Calculated properties

crystal; symmetry; system; method; remark; result
Cu2In3Bi; No. 42; -; WC; doubtful: it includes the strain energy of another functional's geometry; formation energy 0.02 eV/atom
Ba3Au2Zn2P4; No. 164; -2% (0001) biaxial strain; DFT-HSE06; -; calculated band gap 0.00 eV
YInS2; No. 166; -; DFT-r2SCAN; -; electron effective mass 1.06 m_e
Sr2ErPt4Ga3; No. 115; -; SevenNet-l3i5 (machine-learned potential); -; formation energy -0.93 eV/atom